Calculated properties

When the reaction Ti(N(CH3)2)4* → Ti(N(CH3)2)3* + N(CH3)2* on Si-terminated C54-TiSi2(111) precovered with 17.6 Ti per nm² (A = 1.82 nm²) is calculated with RPBE//rev-vdW-DF2 (remark: the program warned about an electronic state; the barrier may be too high, as the path starts above the reactants' lowest state), the activation barrier relative to the adsorbed reactant is 0.72 eV. We ran rev-vdW-DF2 on the reaction Al(CH3)(Cp)* → Al(CH3)* + (Cp)* on Al-terminated θ-CuAl2(001) (remark: this method missed its lab check; a bond is so stretched that an adsorbate may be little more than its pieces) and found that its activation barrier relative to the adsorbed reactant is 0.00 eV. When the reaction CO* → C* + O* on Co(0001) is calculated with RPBE//rev-vdW-DF2, the activation barrier relative to the adsorbed reactant is 2.62 eV and the apparent activation barrier, referenced to the gas-phase reactant is 1.40 eV. When SiClF3* → SiClF2* + F* on the Si-terminated NiSi2(111) surface is calculated with r²SCAN+rVV10//rev-vdW-DF2 (remark: the same calculation in rev-vdW-DF2 missed its lab check), the activation barrier relative to the adsorbed reactant is 1.08 eV and the apparent activation barrier, referenced to the gas-phase reactant is 0.79 eV. When the reaction MoOI3* → MoOI2* + I* on Mo(110) precovered with 8.0 O per nm² (1.12 nm² cell) is calculated with RPBE//rev-vdW-DF2 (remark: the layer rearranges into a higher form than its reference, and a lower one may exist; the barrier may be too high, as the path starts above the reactants' lowest state; the saddle has no imaginary mode on a rigid slab), the activation barrier relative to the adsorbed reactant is 0.65 eV and the activation barrier for the back reaction starting from separately adsorbed products is 0.93 eV. We ran rev-vdW-DF2 on the dissociation of adsorbed CH2OH into adsorbed CHOH and H on the Ni/Si-terminated NiSi(111) surface (remark: this method missed its lab check; the barrier may be too low, as DFT didn't follow the whole path) and found that its activation barrier relative to the adsorbed reactant is 1.22 eV. When the reaction Ru(CH2CHCHCH2)(PhEt)* → Ru(CH2CHCCH2)(PhEt)* + H* on Ru(10-15) (PhEt: ethylbenzene) is calculated with rev-vdW-DF2 (remark: this method missed its lab check), the activation barrier relative to the adsorbed reactant is 0.65 eV and the apparent activation barrier, referenced to the gas-phase reactant is -3.86 eV. When SiH4* → SiH3* + H* on the Si-terminated Mo3Si(110) surface is calculated with optB88-vdW//rev-vdW-DF2 (remark: the same calculation in rev-vdW-DF2 missed its lab check; the top lies below the separated reactants or products), the activation barrier relative to the adsorbed reactant is 0.21 eV and the apparent activation barrier, referenced to the gas-phase reactant is -1.05 eV. When NHN(ads) → NH(ads) + N(ads) on HfN(100) (Hf/N termination) is calculated with optB88-vdW//rev-vdW-DF2 (remark: the same calculation in rev-vdW-DF2 missed its lab check; the program warned about an electronic state; only an estimate, as no saddle converged), the activation barrier relative to the adsorbed reactant is 1.07 eV. We ran r²SCAN+rVV10//rev-vdW-DF2 on the reaction HCN* → CH* + N* on N/Ti-terminated TiN(100) (remark: the same calculation in rev-vdW-DF2 missed its lab check) and found that its activation barrier relative to the adsorbed reactant is 2.65 eV and its apparent activation barrier, referenced to the gas-phase reactant is 1.75 eV. When Ir–O bond scission in IrO(Me-amd)* to form Ir(Me-amd)* and O* on Ir(111) (Me-amd: N,N'-dimethylacetamidinate) is calculated with r²SCAN+rVV10//rev-vdW-DF2 (remark: the same calculation in rev-vdW-DF2 missed its lab check; the barrier may be far too high, as the path may not begin at the reactant's lowest pose), the activation barrier relative to the adsorbed reactant is 1.22 eV. We ran rev-vdW-DF2 on the reaction Al(C2H5)(Cp)* → Al(C2H5)* + (Cp)* on Al/Rh-terminated RhAl(110) (remark: this method missed its lab check) and found that its activation barrier relative to the adsorbed reactant is 0.27 eV. When the dissociation of adsorbed CH2OH into adsorbed CHOH and H on Rh(211) is calculated with r²SCAN+rVV10//rev-vdW-DF2 (remark: the same calculation in rev-vdW-DF2 missed its lab check; the slab's lower magnetic state isn't used), the activation barrier relative to the adsorbed reactant is 0.25 eV. We ran r²SCAN+rVV10//rev-vdW-DF2 on Ta(CH3CH(CH2)CH3)Br4* dissociation to TaBr4* and CH3CH(CH2)CH3* on Al-terminated Al3Ta(110) (remark: the same calculation in rev-vdW-DF2 missed its lab check; the barrier may be too low, as DFT didn't follow the whole path) and found that its activation barrier relative to the adsorbed reactant is 0.40 eV. When Cu(C2H5)_ads → Cu_ads + C2H5_ads on copper (111) is calculated with r²SCAN+rVV10//rev-vdW-DF2 (remark: the same calculation in rev-vdW-DF2 missed its lab check), the activation barrier relative to the adsorbed reactant is 0.51 eV. When CH3N* → CH2N* + H* on the Al-terminated Al3Ti(110) surface is calculated with rev-vdW-DF2 (remark: this method missed its lab check), the activation barrier relative to the adsorbed reactant is 1.07 eV.